DFT results

trigonal BaIrRhO₆ (P3̄1m) / r2SCAN / ΔHf -1.38 eV atom⁻¹
CaLaCo4As4 (P4/mmm) / LDA (remark: doubtful: it includes the strain energy of another functional's geometry) / ΔHf -0.70 eV atom⁻¹